First-principles data

underdense amorphous InGaZnO4 of density 5.53 g/cm³, O atom (bonded to 2 In and 1 Zn at 1.91 to 2.19 Å), defect-free, quenched sample 6; HSE06 on r2SCAN geometries (remark: such values missed their lab check; a learned potential made the glass; the sign means little, as η is near 1); ¹⁷O quadrupole coupling C_Q (eQV_zz/h): 2.03 MHz
amorphous indium gallium zinc oxide with an atomic ratio of In:Ga:Zn = 2:2:1, O atom (bonded to 3 Ga at 1.82 to 1.91 Å), defect-free, quenched sample 5; HSE06 on r2SCAN geometries (remark: such values missed their lab check; a learned potential made the glass; the sign means little, as η is near 1); ¹⁷O quadrupole coupling C_Q (eQV_zz/h): -2.70 MHz